First-principles data

Crystal	Space group	Method	Result
tetragonal Zn2GeSe4	I-4	r²SCAN	largest Pockels coefficient 4.70 pm/V; largest n3r 90.2 pm/V; largest n3r over the permittivity along the field 8.85 pm/V
trigonal langasite	P3	r²SCAN	largest Pockels coefficient 7.80 pm/V; largest n3r 55.6 pm/V; largest n3r over the permittivity along the field 2.02 pm/V
Ga2GeS	I-42d	r²SCAN	largest Pockels coefficient 4.10 pm/V; largest n3r 150 pm/V; largest n3r over the permittivity along the field 9.75 pm/V
cubic ordered CdTe0.875Se0.125	F-43m	r²SCAN and r²SCAN+rVV10	largest Pockels coefficient 6.21 pm/V; largest n3r 126 pm/V; largest n3r over the permittivity along the field 12.0 pm/V; refractive index 2.725
BaSeS2	P-421m	r²SCAN and r²SCAN+rVV10	largest Pockels coefficient 0.94 pm/V; largest n3r 15.2 pm/V; largest n3r over the permittivity along the field 1.32 pm/V
monoclinic ordered Mg0.5Zn0.5Se	Cm	r²SCAN and r²SCAN+rVV10	largest Pockels coefficient 1.62 pm/V; largest n3r 19.2 pm/V; largest n3r over the permittivity along the field 2.44 pm/V
Sc2WO6	P321	r²SCAN	largest Pockels coefficient 0.96 pm/V; largest n3r 10.6 pm/V; largest n3r over the permittivity along the field 0.34 pm/V
gamma-tellurium dioxide	P2_12_12_1	r²SCAN	largest Pockels coefficient 1.56 pm/V; largest n3r 15.5 pm/V; largest n3r over the permittivity along the field 1.44 pm/V
orthorhombic Ca3Sn2O7	Cmc2_1	r²SCAN	largest Pockels coefficient 0.93 pm/V; largest n3r 6.75 pm/V; largest n3r over the permittivity along the field 0.49 pm/V
Ca2ZrSnO6	R3	r²SCAN	largest Pockels coefficient 3.38 pm/V; largest n3r 25.9 pm/V; largest n3r over the permittivity along the field 1.21 pm/V
tetragonal SrCuPS4	I-4	r²SCAN and r²SCAN+rVV10	largest Pockels coefficient 10.9 pm/V; largest n3r 127 pm/V; largest n3r over the permittivity along the field 12.3 pm/V
orthorhombic bromine monochloride	Cmcm	r²SCAN+rVV10	largest Pockels coefficient 0.00 pm/V; largest n3r 0.00 pm/V; largest n3r over the permittivity along the field 0.00 pm/V
cubic Y5AgSe8	F-43m	r²SCAN and r²SCAN+rVV10	largest Pockels coefficient 0.18 pm/V; largest n3r 2.61 pm/V; largest n3r over the permittivity along the field 0.22 pm/V; refractive index 2.458
SrZrGe2O7	C2	r²SCAN	largest Pockels coefficient 3.50 pm/V; largest n3r 21.9 pm/V; largest n3r over the permittivity along the field 1.68 pm/V
rhombohedral Zn3In2Te6	R3	r²SCAN and r²SCAN+rVV10	largest Pockels coefficient 7.95 pm/V; largest n3r 191 pm/V; largest n3r over the permittivity along the field 16.0 pm/V
CdAl4As4S	R3m	r²SCAN	largest Pockels coefficient 1.66 pm/V; largest n3r 35.1 pm/V; largest n3r over the permittivity along the field 3.47 pm/V